Simulation summary

Within r2SCAN, ZnPd2Am2 (Immm, No. 71) is found to have a volume of 21.9 Å³ per atom.
Within r²SCAN+U, W2CrCuO8 (C2/c, No. 15) is found to have an elastic constant (C46) of -12.5 GPa.
Within r2SCAN, PtNi8Ca3 (R-3m, No. 166) is found to have a shear modulus of 55.1 GPa, a Young's modulus of 144 GPa, a Poisson ratio of 0.30, a density of 7.42 g/cm³, a hydrostatic bulk modulus of 122 GPa and a universal anisotropy index of 0.29.
CuYSbO (P4/nmm, No. 129) was studied in r2SCAN, where its permittivity at 633 nm (ε1) equals 2.1 and its permittivity at 633 nm (ε2) equals 2.0.
BiAg2Te3 (Cmcm, No. 63) was studied in r²SCAN+rVV10, where its states at the Fermi level equals 0.52 per eV per atom.
Within r²SCAN+U+rVV10, Rb3V2Br9 (P63/mmc) is found to have an electron effective mass of 1.70 electron masses.
Ti7Fe13O30 (P1, No. 1) was studied in r²SCAN+U, where its effective density of valence states at 300 K equals 1.1e+21 per cm³, its distance to the next valence band of its spin equals 0.03 eV and its distance to the valence top of the other spin equals 0.02 eV.
YCsTeSe (R3m, No. 160) was studied in r²SCAN+rVV10, where its electron mass (in the ab plane) equals 0.43 m_e and its electron mass (along c) equals 1.1 m_e.
Al5PdLa (P4/mmm, No. 123) was studied in r2SCAN, where its absorption of a small sphere in water (400 to 700 nm) equals 12 μm²/μm³ and its absorption of a small sphere in water (700 to 1350 nm) equals 5.3 μm²/μm³.
Within r2SCAN, Lu11Y5O24 (C2) is found to have a shear modulus of 72.0 GPa, a Young's modulus of 188 GPa, a Poisson ratio of 0.30, a density of 8.05 g/cm³, a hydrostatic bulk modulus of 160 GPa and a universal anisotropy index of 0.10.
Within r2SCAN, Y8Ge5Sb (I-4, No. 82) is found to have a net spin moment (with spin-orbit coupling) of 0.75 μB per formula unit.
Zr2Zn3Ga (Fmmm) was studied in r2SCAN, where its elastic constant (C11) equals 180 GPa, its elastic constant (C12) equals 75.7 GPa, its elastic constant (C13) equals 77.4 GPa, its elastic constant (C22) equals 237 GPa, its elastic constant (C23) equals 55.6 GPa and its elastic constant (C33) equals 228 GPa.